Simulation summary

trigonal BGaP2 (P3m1) by DFT-PBEsol → shear modulus (Hill average) 81.89 GPa, Young's modulus (Hill average) 197.4 GPa, elastic constant C11 218.3 GPa, elastic constant C12 52.03 GPa, elastic constant C13 40.66 GPa